* FeNb₂NiSn₂ in I4̄2d: DFT-r2SCAN volume 17.6 Å³/atom